First-principles data

DFT (r2SCAN) run on GaFe2B2(111) surface (space group Cmmm) finished: work function = 4.71 eV
r²SCAN, against HSE06's band edges run on zinc metaphosphate (ZnP2O6) (space group C2/c), Ru in an interstitial position finished: donor ionization energy = 3.47 eV, energy separation between the deepest defect level and the nearest band edge = 3.39 eV
hybrid DFT (HSE06) run on ordered Ba0.5Ca0.5H2 (space group Pnma) finished: computed electronic band gap = 2.43 eV
r²SCAN+rVV10 run on NaMg2GaTe4 (space group Pc), (010) surface finished: E_surf = 0.30 J/m^2
DFT (r2SCAN) run on Al17Lu4Gd8Si3O45N3 (space group P1) finished: computed electronic band gap = 3.24 eV
DFT (r2SCAN) run on orthorhombic yttrium nickelate finished: elongation of the equilibrium crystal shape = 1.04, equilibrium crystal shape (ECS) flatness = 1, weighted surface energy γ̄ (Wulff shape) = 1.49 J/m^2, E_f of a 5 nm nanoparticle = -2.397 eV/atom, sphericity Ψ of the equilibrium particle shape = 0.93
DFT (r2SCAN) run on ZnTi2N3 (space group R3m) finished: density = 5.50 g/cm3, energy above the lowest-energy combination of other phases = 64 meV per atom, cohesion energy = 5.49 eV/atom, total density of states (TDOS) at E_F = 0.31 per eV per atom
derived from HSE06, and from the study of self-trapping (r²SCAN, with the carrier's self-interaction removed), with any spin-orbit correction run on Rb6Al3H4F11 (space group Pmm2) finished: computed E_g (incl. any SOC shift) − STH level depth = 2.24 eV